DFT results

chalcopyrite AuInTe2 | PBEsol+SOC | mean atomic volume: 33 Å³ per atom
PbHgS2 [Pmc21], on the lattice of CdHgS2 | evGW@r²SCAN | calculated band gap Eg: 1.5 eV